DFT results

Formula & Space group & Case & measured & Functional & Remark & Result \\
\hline
KCuMoN$_{2}$ & P-4m2, tetragonal & - & - & DFT (PBE) & - & average volume per atom 16.8 Å3/atom \\
Ag (111) & - & 7.2 Å thick & Ag (Fm-3m): mean surface energy = 1.12 J/m² (polycrystal) & SCC-DFTB (tight binding) & - & specific surface energy 1.12 J/m^2 \\
SnSi$_{2}$ (11-20) & P3m1, trigonal & H-terminated 8.2 Å slab & - & r2SCAN+D3(BJ) & - & IP 4.77 eV \\
ordered Hf$_{0.5}$Zr$_{0.5}$VTe$_{4}$ & P2/m, monoclinic & - & - & PBE+D3(BJ) & - & E$_{f}$ -0.55 eV/atom \\
ordered Na$_{2}$Se$_{0.75}$S$_{0.25}$ & Pm-3m, cubic & - & - & WC & doubtful: it includes the strain energy of another functional's geometry & mixing energy relative to Na$_{2}$S and Na$_{2}$Se in the Fm-3m structure 2.967 meV per atom \\
ordered In$_{0.5}$Ga$_{0.25}$Al$_{0.25}$As & R3m, rhombohedral & point defect Vac$_{\mathrm{As}}^{0}$ (next to 1 Ga and 3 In), relative to the pure elements, supercell of 32 atoms & - & DFT (r2SCAN) & doubtful & formation energy 2.64 eV \\
ordered GaTe$_{0.5}$Se$_{0.25}$S$_{0.25}$ & Cm, monoclinic & - & - & MACE-MPA-0+D3(BJ) (machine-learned potential) & - & compression modulus 30 GPa \\
NiSi2 & Fm-3m & (111) surface, 15.6 Å film & - & DFT (PBEsol) & - & specific surface energy 1.21 J/m^2 \\